a collision-limit estimate on PBE0-D3(BJ) gives the gas-phase reaction ZrCp(NEtMe)3 → ZrCp(NEtMe)2 + NEtMe (remark: not checked against measurements) a log10 of the upper limit to the high-pressure-limit rate constant (s⁻¹) at 200 °C of -15.5, a log10 of the upper limit to the high-pressure-limit rate constant (s⁻¹) at 300 °C of -9.3 and a log10 of the upper limit to the high-pressure-limit rate constant (s⁻¹) at 400 °C of -4.9.

CCSD(T)//PBE0-D3(BJ) gives the gas-phase reaction La(NEtMe)3 → La(NHMe)(NEtMe)2 + C2H4 (remark: not checked against measurements) a reaction enthalpy ΔH_r at T = 298 K of 79.5 kJ/mol.

DFT-r2SCAN gives an O atom (bonded to 2 In and 1 Zn; to 3 In and 1 Zn without the defect; 2.73 Å from the defect) at an O vacancy holding one H (charge -1; as H on metal; the missing O was bonded to 3 In; nearest metals In at 1.5 Å, In at 2.2 Å, Ga at 2.5 Å, In at 2.7 Å and In at 3.5 Å) in In-Ga-Zn oxide (amorphous, 3:1:2 metal atomic ratio) (remark: not checked against measurements; a learned potential made the glass; it may ionize in a larger cell; metals trap two of the electrons, and in HSE06 such forms are almost never as stable as charge +1; includes a lasting rearrangement of the glass; without the cell's charged background, about 0.2 eV higher per unit of positive charge; with the core hole its sign may differ) an initial-state oxygen 1s core-electron binding energy minus its mean value in the film without defects of -0.29 eV and an initial-state O 1s core-level shift (CLS) from the same atom's binding energy in the pristine structure of -0.02 eV.

PBEsol ΔSCF on HSE06 geometries gives an In atom (bonded to 4 O at 2.04 to 2.12 Å; 6.2 Å into the amorphous In3GaZn2O8 from the interface) in a stack of a-HfO2/a-In3GaZn2O8 stack (remark: atoms' shifts narrowly missed their lab check; one small model of the interface) an In 3d CLS vs. mean BE inside a-In3GaZn2O8 of -0.08 eV, an In 3d XPS shift (initial-state part, referenced to the average peak position inside the amorphous In3GaZn2O8 film) of -0.09 eV and a final-state contribution to the In 3d core-level shift relative to the mean line inside the amorphous In3GaZn2O8 of 0.01 eV.

rev-vdW-DF2 on r2SCAN+rVV10 geometries gives the reaction Si-O + NH3 → Si-NH2 + H-O of one molecule with one Si-O bond in amorphous Al2SiO5 network (for one 1.61 Å Si–O bond chosen for a low-energy transition state, attacked Si bonded to 4 O, leaving O bonded to 1 Si and 1 Al with a bond angle of 122°) (remark: barely checked against measurements; a learned potential made the glass; other bonds change too; probably about 0.2 eV too low, to judge by coupled cluster on molecules; the search is unsure in glasses with a metal; includes the molecule's move from another atom, where it may react more easily; the attacked bond doesn't fully break) a barrier height from the molecule's lowest-energy configuration adjacent to the bond of 1.41 eV.

r2SCAN+rVV10//rev-vdW-DF2 predicts that the reaction CF3CHCHC(CF3)O* → CF3CCHC(CF3)O* + H* on Al-terminated θ-CuAl2(001) (remark: not checked against measurements; the surface itself rearranges) has a surface reaction energy ΔE, each adsorbate in its own cell of 0.77 eV.

rev-vdW-DF2 predicts that the reaction MoO2Cl2* + BH2* → MoO2Cl* + BH2Cl* on Mo(321) (remark: this method missed its lab check; only an estimate, as no saddle converged; further bonds break past the saddle) has an activation energy E_a (reference: reactants adsorbed separately) of 1.56 eV.

rev-vdW-DF2 gives AlHCl(ads) on Al3Ta(110) with Al termination (remark: this method missed its lab check) an energy of formation from Al(s) and HCl(g) of -1.66 eV.

ωB97M-V/SMD//B3LYP-D4 predicts that the aqueous cleavage of the Si-Sb bond of SiH2(OH)-SbH2 (a cluster model of antimony-doped silicon) by OH⁻ (associative attack at 1 molar etchant, with 3 more water molecules included explicitly) (remark: this method missed its lab check) has an in vacuo electronic energy contribution to the free energy of activation at 25 °C of 43.5 kJ/mol, a solvation part of ΔG_act (continuum model, T = 25 °C) of 3.1 kJ/mol, a ZPE contribution to ΔG‡ at 25 °C of -1.8 kJ/mol, a thermal contribution to the activation enthalpy (excluding zero-point energy) at 25 °C of -4.1 kJ/mol and an entropic component of the activation free energy (−TΔS, 25 °C) of 11.2 kJ/mol.

transition-state theory on r2SCAN+rVV10 with PBEsol's prefactor gives a single Cu adatom on Cu(100) with 25% of the surface-layer atoms replaced by Cr (remark: not checked against measurements; the added element's arrangement is assumed; the prefactor is assumed, and may be tenfold off) an exchange frequency per pathway with a surface atom at 25 °C of 0.0076 s⁻¹, an exchange frequency per pathway with a surface atom at 100 °C of 7.0 s⁻¹, an exchange frequency per pathway with a surface atom at 250 °C of 17000 s⁻¹ and an exchange frequency per pathway with a surface atom at 400 °C of 1.2e+06 s⁻¹.

DFT-HSE06 gives Sr-Ge co-doped wurtzite GaN with 25% Sr and 25% Ge on the cation sites (relaxed lattice parameters and positions (zero stress), one Ga24Sr12Ge12N48 SQS, no configurational averaging) (remark: not checked against measurements) a stiffened longitudinal acoustic velocity along c of 6.54 km s⁻¹.

DD-PBE0 on HSE06 geometries predicts that an aluminum vacancy (VAl) in α-Al2O3 [R-3c, #167] (charge -2, spin 1/2, about C1 symmetry, nucleus: O with 3 Al at 1.87 to 1.99 Å, with the most spin) has an isotropic hyperfine parameter a for ¹⁷O of -59.9 MHz, a ¹⁷O anisotropic HFCC A_aniso (A∥ = A_iso + 2A_aniso) of -129 MHz, a ¹⁷O NQCC of -13.9 MHz and a site spin magnetisation (Voronoi-cell integration) of 0.841 electrons.

r2SCAN+rVV10 predicts that In-doped polar orthorhombic HfO2 (Pca2₁) with In on 6.25% of cation sites and charge-compensating vacancies on 1.56% of O sites (relaxed lattice parameters and positions (zero stress), one Hf30In2O63 SQS, no configurational averaging) (remark: not checked against measurements) has an a-axis length of 5.232 Å, a b-axis lattice parameter of 5.028 Å and a unit-cell parameter c of 5.062 Å.

DFT-PBEsol gives S substituting for Al at the metastable form of the coincidence interface of RuAl(110) with O-terminated α-quartz SiO2(0001) (one solute atom per 1.26 nm², matched at 10:6 surface cells, rotated by 0°, SiO2 strained by 1.1% and -1%) (remark: not checked against measurements; an idealized interface, with no sites tried inside the SiO2; the partner has distorted; the clean interface may be only metastable; the interface was relaxed in a higher electronic state; the solute relaxes over 1 Å off that site) a minimum segregation energy over all sites, relative to a substitutional site in bulk RuAl (negative if bound) of -0.96 eV.

HSE06 on r2SCAN geometries gives an O atom (bonded to 1 In, 1 Ga and 1 Zn; 2.49 Å from the defect) at an O vacancy (charge +2; the missing O was bonded to 1 In, 1 Ga and 2 Zn; nearest metals Zn at 2.2 Å, In at 2.5 Å, Ga at 2.7 Å, Zn at 3.0 Å and In at 3.5 Å) in a-InGaZnO4 cooled at a rate of 3 × 10¹² K/s (remark: such values missed their lab check; a learned potential made the glass; includes a lasting rearrangement of the glass) a ¹⁷O C_Q of 5.58 MHz.

r2SCAN+rVV10 predicts that Ca-Sn co-doped wurtzite GaN with 25% Ca and 25% Sn on the cation sites (zero stress, one Ga24Ca12Sn12N48 special quasirandom structure (SQS), single-domain) (remark: the gap is narrow, which makes responses unsure) has a clamped-ion e33 of -0.65 C m⁻², an internal-strain term of e33 of 1.92 C m⁻² and a frozen-ion elastic constant C33 of 324 GPa.

DFT-HSE06 gives N on O's site in amorphous In-Ga-Zn oxide (In:Ga:Zn = 1:4:1) (at an O site originally bonded to Zn at 1.96 Å, Zn at 1.98 Å, Ga at 2.02 Å, In at 2.17 Å) (remark: a learned potential made the glass; not checked against measurements, and a related check on crystals missed; the RPA puts such levels lower in energy; one site in one model; includes a lasting rearrangement of the glass) a (+/-) level's depth below the conduction band minimum of 0.98 eV.

DFT-HSE06 predicts that an oxygen vacancy in a TiN(001)/a-Al2O3/TiN(001) electrode stack (interface #1, 7.1 Å from the electrode's outermost atomic layer, in amorphous Al2O3, CN = 3 (Al), 8.6×10¹³/cm²) (remark: one site in one model; another charge is nearly as low) has a charge state of the defect when the electrode sets the Fermi level of 0.00 e, a Bader charge transfer from defect to electrode, in electrons gained by the electrode of -0.08 and a closest Al-Al approach across the vacancy of 3.16 Å.

transition-state theory on r2SCAN+rVV10 gives the reaction O-H* + HfCp(NMe2)3 → O-Hf(C5H5)(NMe2)2* + HNMe2 (HfCp(NMe2)3 = (cyclopentadienyl)tris(dimethylamido)hafnium) at a full inhibitor layer of butanoic acid (bound by nPrCOOH + OH* → C4H7O2* + H2O; 3.4 per nm²) on a-SiO2 with a surface OH coverage of 4.1 per nm² (1.45 nm² supercell, gas pressure 10 Pa) (remark: not checked against measurements; from a constrained structure, not a true saddle; one patch of a glass that a learned potential made; the separated products may be too high; the slab has a lower form; with estimated vibrations) a log₁₀ of the net reaction rate per surface site (s⁻¹) at 150 °C, side reactions ignored of -10.0, a log₁₀ of the net reaction rate per surface site (s⁻¹) at 250 °C, side reactions ignored of -9.0 and a log₁₀ of the net reaction rate per surface site (s⁻¹) at 350 °C, side reactions ignored of -8.4.

a mean-field microkinetic model on rev-vdW-DF2 (worse than guessing on published processes) predicts that thermal ALD of TaSi2 on Si-terminated TaSi2(10-12) from TaF5, then Si3H8 (doses: 10 Pa for 2 s then 100 Pa for 10 s, with 5 s purges) (remark: this model missed its lab check; some by-products' volatility is assumed; saturation is unsure, as dense layers rebuild the surface; rests on which adsorbates are assumed to crowd each other; a dose's limit may be the assumed depth at some temperatures) has a lower limit of the ALD temperature window (scanned from 50 to 400 °C) of 150 °C and an atomic layer deposition window, upper temperature (scanned 50–400 °C) of 400 °C.

r2SCAN+rVV10 gives Se on Ge's site in free-standing monolayer GeSe (puckered) (remark: such values missed their lab check) a (2+/+) level relative to the valence band maximum of -0.57 eV, a (2+/+) level's depth below the conduction band minimum of 2.18 eV and an ε(+2/+1) vs. vacuum of -5.56 eV.

HSE06 at r2SCAN's lattice predicts that a carbon–tin defect pair (CSi–SnSi) in diamond cubic Si (charge 0, C3v symmetry, local vibrational mode: the 2nd highest of 2) has a harmonic mode frequency ω (64-site supercell, Brillouin zone sampled at one point) of 579 cm-1.

ωB97M-V//ωB97X-D3(BJ) predicts that gaseous SiEt(OMe)2 (name: ethyldimethoxosilicon) has a silicon 3p content of the orbital vacated by vertical electron removal of 43 %, an oxygen 2p content of the orbital vacated by vertical electron removal of 18 %, a silicon 3s content of the orbital vacated by vertical electron removal of 18 %, a carbon 2p content of the orbital vacated by vertical electron removal of 11 %, a contribution from outside the free atoms' occupied shells to the orbital emptied by vertical ionisation of 5 % and an RMS radius of the orbital vacated by vertical ionization of 1.8 Å.

scalar-relativistic LDA predicts that an isolated Lu⁰–Tl⁰ atom pair (most stable electronic state found, E = 0 for the dissociated atoms) (remark: not checked against measurements) has an interatomic potential at 1 Å of 315.3 eV and an interatomic potential at 1.1 Å of 199.9 eV.